Simulation summary

The boron–magnesium complex (B_C–Mg_Si) in 4H-SiC (on the hexagonal site of Si and the quasi-cubic site of C, net spin 1 μB at charge 0 and 0 μB at charge -1) was studied in HSE06 (remark: one charge is never the lowest (negative U); from an extrapolated curve; such barriers missed their lab check, and real ones can be far lower), where its classical hole-capture energy barrier from the crossing of the configuration-coordinate curves, initial charge -1 equals 0.19 eV.
Zr on Ga's site next to a vacancy of Ga in β-Ga2O3 [C2/m] (on the Ga site with 4 O neighbours at a mean 1.84 Å and the Ga site with 4 O neighbours at a mean 1.84 Å, net spin 2 μB at charge 0 and 1 μB at charge -1) was studied in HISS (remark: it has rearranged away from the named sites; one charge is never the lowest (negative U); the host also self-traps holes; from an extrapolated curve; such barriers missed their lab check, and real ones can be far lower), where its classical hole-capture energy barrier from the crossing of the configuration-coordinate curves, initial charge -1 equals 0.26 eV.